According to DFT (r2SCAN), the (10-11) surface of Ca6La6ScGa12Hf6SbO48 [R-3] (remark: may be polar) has a surface energy of 1.49 J/m2.
At the DFT (r2SCAN) level, the (110) surface of ZnGeN2 [I-42d] shows a surface energy of 1.94 J/m2.